Calculated properties

When In₂ScAlO₆ (Cm) is calculated with PW91 (remark: doubtful: the cell and its end members may not have kept one structure), the energy relative to the composition-weighted average of InScO₃ and InAlO₃ in their C2/m forms is 29.83 meV atom⁻¹.